According to DFT (LDA), Mg<sub>3</sub>SSe<sub>2</sub> in P3m1 has a hole mass (harmonic mean over directions) of 0.753 m_e.
At the DFT-r2SCAN level, CsLiMgO<sub>2</sub> in C2/m (remark: doubtful) shows a hole mass (harmonic mean over directions) of 3.337 m_e.